Simulation summary

r²SCAN run on LiMnB4 [No. 191] finished: ρ = 3.46 g/cm3, energy above the lowest-energy combination of other phases = 100 meV atom⁻¹, cohesive energy of the solid = 5.17 eV/atom, DOS at the Fermi level = 0.23 per eV per atom